| Compound | Space group | Case | Functional | Remark | Result |
|---|---|---|---|---|---|
| C$_6$H$_6$I$_2$N$_2$O | P$\bar{1}$, no. 2 | - | r²SCAN+D3(BJ) | doubtful | hole effective mass (harmonic mean over directions) 4.115 m_0 |
| HS$_2$V | R3m, no. 160 | +2% axial strain in the [1$\bar{1}$00] direction | DFT-LDA | - | hole effective mass (harmonic mean over directions) 1.986 m_0 |
| 1T-tin(IV) selenide | P$\bar{3}$m1, no. 164 | biaxial ε$_∥$ = +1.5%, (10$\bar{1}$0) plane | rev-vdW-DF2 | doubtful: the gap is so narrow that the bands may be inverted | hole effective mass (harmonic mean over directions) 0.679 m_0 |
| SrLa2Te2F4 | I4/mmm | - | DFT (PBEsol) | - | hole effective mass (harmonic mean over directions) 0.413 m_0 |
| Li2SrGeSe4 | I-42m | at 1 GPa | DFT (PBEsol) | - | hole effective mass (harmonic mean over directions) 0.557 m_0; median photon energy of the optical transitions 5.166 eV |
| Hf$_2$SSe$_5$Sn | P3m1, no. 156 | biaxial ε$_∥$ = -2%, (0001) plane | r²SCAN+D3(BJ) | - | hole effective mass (harmonic mean over directions) 0.288 m_0; ΔE vs. the undeformed cell 10.11 meV per atom; mean in-plane stress σ$_∥$ (positive = tensile) -3.276 GPa |
| Br$_3$C$_2$N | P2$_1$/c, no. 14 | under an applied pressure of 1.5 GPa | rVV10 | - | hole effective mass (harmonic mean over directions) 2.093 m_0 |
| CSe2 | P42/mnm | +2.25% shear strain between [110] and [001] | rev-vdW-DF2 | doubtful | hole effective mass (harmonic mean over directions) 0.945 m_0 |
| BaO$_6$Pb$_5$ | C2/m, no. 12 | - | DFT (r2SCAN) | doubtful | hole effective mass (harmonic mean over directions) 0.740 m_0 |
| Mg2Al2Se5 | P-3m1 | - | PBEsol+D3(BJ) | - | hole effective mass (harmonic mean over directions) 0.602 m_0 |
| KSbSeTe | R3m, no. 160 | - | DFT-LDA | doubtful | hole effective mass (harmonic mean over directions) 1.114 m_0 |
| MgPo$_2$Rb$_2$ | Ibam, no. 72 | - | DFT (r2SCAN) | - | hole effective mass (harmonic mean over directions) 1.344 m_0 |
| Ba2SrCdTe4 | P2/m | - | DFT-LDA | - | hole effective mass (harmonic mean over directions) 0.265 m_0 |
| strontium metaniobate | P$\bar{3}$1m, no. 162 | -2.4% (0001) biaxial strain, out-of-plane dimension fixed | DFT (r2SCAN) | doubtful | hole effective mass (harmonic mean over directions) 1.298 m_0 |
| strontium nickel tungstate | I4/m, no. 87 | +2% axial strain in the [001] direction | DFT (PBEsol) | doubtful | hole effective mass (harmonic mean over directions) 0.777 m_0 |
| zirconium germanate | I4$_1$/amd, no. 141 | - | DFT-LDA | - | hole effective mass (harmonic mean over directions) 2.301 m_0 |